DFT results

compound, system, functional, remark, surface energy [J/m²]
cubic aluminium phosphide, "(110) facet, 7.7 Å thick film", rSCAN, doubtful: it includes the strain energy of another functional's geometry, 1.02